DFT results

## α-cristobalite SiO2 (101) with silanol number α_OH = 4.9 nm⁻² (single silanols), surface O atom (bonded to H and Si, and to Hf of the adsorbate; donating an H bond to O; level with the adsorbate-free surface's top heavy atom) beside the adsorbed product of the step O-HfCl3* + H2 → O-HfHCl2* + HCl (earlier: HfCl4 binds at O-H and loses Cl as HCl), coverage 0.61 per nm²
PBEsol ΔSCF on r2SCAN+rVV10 geometries results
remark: its lab check passed, but had no case like this; the product may have lower forms
core-level O 1s binding energy (from the vacuum level of the adsorbate-free surface, calibrated to one measured line): 539.27 eV
core-level O 1s binding-energy shift (relative to the substrate's own line): 1.33 eV